RhPt2Bi4 (C2/m), (001) surface, 18.2 Å film by vdW-DF2 => theoretical band gap E_g 0.0 eV
Mn1 Ni1 P1(100) surface (P4/nmm), 8.4 Å thick by DFT (PBEsol) => theoretical band gap E_g 0.0 eV